DFT results

La4GaTe3 (P2/c) by r²SCAN -> formation energy -1.58 eV per atom
W11MoO36 (Pmmm) by r2SCAN+U -> formation energy -2.13 eV per atom
TaTe4I (P-1) by r2SCAN+rVV10 -> formation energy -0.32 eV per atom
CeZr2Pb (Cmcm) by r²SCAN -> formation energy -0.39 eV per atom
Hf4MoIr3 (Im-3m) by r²SCAN -> formation energy -0.88 eV per atom
KNi2Se2 (I4/mmm) by revTPSS -> formation energy -0.48 eV per atom
Fe3Zn5 (P4/mmm) by r²SCAN -> formation energy 0.04 eV per atom
chalcopyrite BeSiAs2 (I-42d) by r2SCAN+rVV10 -> formation energy -0.29 eV per atom